Simulation summary

With r2SCAN meta-GGA, we obtain for a Si dangling bond (backed by three Si, a centre of the Pb family) near the interface of SiO$_2$ on biaxially strained Si$_{0.75}$Ge$_{0.25}$(110) (in-plane lattice constant of Si) (0.7 Å into the Si0.75Ge0.25 from interface 2, total charge -1, reaction: Si-H + H in a bond of the channel → bare Si + H2) (remark: one path at one site in one model; the bonds that change differ from those named; a lower spin state wasn't relaxed; the same calculation in HSE06 missed its lab check) an energy of the transition state relative to the neutral dangling bond alone, H2 in the gas and an electron at the conduction edge of Si0.75Ge0.25 of 1.70 eV. Calculations on an O atom (bonded to 2 In and 2 Ga; 2.33 Å from the defect) at interstitial H (charge +1; as a hydroxyl; nearest metals Ga at 2.5 Å, In at 2.7 Å, In at 2.7 Å, Ga at 2.8 Å and In at 3.1 Å) in amorphous indium-gallium oxide (1:1 In:Ga) with LAK on r2SCAN geometries (remark: such values missed their lab check; a learned potential made the glass) yield a ¹⁷O quadrupolar coupling constant C_Q of 2.42 MHz. With rev-vdW-DF2, we obtain for the band of the up-and-down vibration of H bonded to three Ru (one mode per cell) at the reacting site after the step Me* → CH2* + H* (earlier: Me is adsorbed alone) on bare ruthenium (0001) substrate (slab model with a cell area of 1.0 nm²) (remark: such values missed their lab check in r2SCAN+rVV10; the product may have lower forms) an ω$_{harm}$ of 1166 1/cm. With DFT (PBEsol), we obtain for titanium diffusion along the Σ5 (210)[001] symmetric tilt grain boundary in fcc rhodium (remark: the same calculation in r2SCAN missed its lab check) an E$_a$ along [001], with any defect formation energy included of 2.07 eV, an E$_a$ along [1$\bar{2}$0], with any defect formation energy included of 2.39 eV, an activation energy in the easiest direction minus the bulk value of -2.01 eV and a minimum Q$_{gb}$ plus segregation energy, relative to lattice diffusion of -2.09 eV. With r2SCAN+rVV10, we obtain for La,Y-codoped polar orthorhombic (Pca2_1) Hf$_{0.5}$Zr$_{0.5}$O$_2$ with La on 6.25% and Y on 6.25% of the cation sites and compensating vacancies on 3.12% of the O sites (fully relaxed Hf$_{14}$Zr$_{14}$La$_2$Y$_2$O$_{62}$ supercell, one special quasi-random structure) an average polar anion displacement relative to the fluorite structure of 0.234 Å. Calculations on the point defect Sn$_{P}$ in Ga$_3$AlP$_4$ in P$\bar{4}$3m (alloy with an ordered atomic arrangement) with r2SCAN with HSE06 band edges (remark: this method missed its lab check) yield a (+1/0) level relative to the valence band maximum of 0.43 eV, a (+1/0) level's depth below the conduction band minimum of 1.85 eV, a (0/-1) level relative to the valence band maximum of 0.79 eV and a (0/-1) level's depth below the conduction band minimum of 1.50 eV. With RPBE//r2SCAN+rVV10, we obtain for HF/β-Si$_3$N$_4$(0001) (adsorbed amount 1.3 nm⁻², surface groups before adsorption: 6.0 F/nm² and 6.0 NH/nm²) (in-plane supercell area: 1.50 nm2) (remark: a rebuilt layer, which a real surface needn't reach) a vacuum-level shift ΔE$_{vac}$ from the unmodified surface, with the slab-interior potential as reference of -0.22 eV. With ωB97X-D3(BJ), we obtain for the transition state of the gas-phase ligand exchange Si(CH3)4 + GeH4 → SiH(CH3)3 + GeH3CH3 (singlet path) a r_Ge–C (forming bond) of 2.35 Å and a MBO(Ge···C) for the bond being formed of 0.45.